r2SCAN+rVV10 predicts that a (2 0 1)-oriented HISSr surface (space group Pnma) has a surface energy per unit area of 0.38 J m⁻².
r2SCAN gives a (1 1 1)-oriented scandium pyrogermanate surface (space group Fd-3m) (remark: may be polar) a surface energy per unit area of 1.94 J m⁻².
r2SCAN+rVV10 gives a (1 1 1)-oriented Ga2PbTe surface (space group I-42d) a surface energy per unit area of 0.53 J m⁻².
r2SCAN+rVV10 predicts that a (3 1 0)-oriented Au3Bi2In surface (space group Cmcm) has a surface energy per unit area of 0.71 J m⁻².